[r²SCAN] Ba3LaAu4 (space group P4/mmm): lattice constant a = 3.917 Å, lattice constant c = 15.85 Å, mass density = 9.139 g/cm^3, mean distance to the closest neighbouring atom = 3.335 Å
[r²SCAN] Ba2IrO4 (space group No. 123): lattice constant a = 6.070 Å, lattice constant c = 3.625 Å, mass density = 6.600 g/cm^3, mean distance to the closest neighbouring atom = 2.175 Å
[r²SCAN] NiCo3Si8 (space group Cmmm), -2.4% biaxial strain in the (001) plane: lattice constant a = 7.353 Å, lattice parameter b = 10.39 Å, lattice constant c = 3.832 Å, mass density = 5.220 g/cm^3, mean distance to the closest neighbouring atom = 2.259 Å, shortest Co–X distance (X in the first shell) = 2.252 Å
[GGA-PBEsol] Zn3S2Se (space group No. 186): lattice constant a = 3.848 Å, lattice constant c = 18.97 Å, mass density = 4.630 g/cm^3, mean distance to the closest neighbouring atom = 2.340 Å, shortest S–X distance (X in the first shell) = 2.318 Å, longest S–neighbour distance in the first coordination sphere = 2.344 Å